With DFT-r2SCAN, we obtain for nitrogen substituting for oxygen together with added hydrogen near the amorphous Al2O3/amorphous In3GaZn2O8 interface (6.9 Å from interface 1 on the amorphous In3GaZn2O8 side) (remark: one site in one model; not checked against measurements) a H binding energy relative to interstitial H 5.3 Å into a-In3GaZn2O8, positive if bound, EF at the CBM of a-In3GaZn2O8 of 0.21 eV.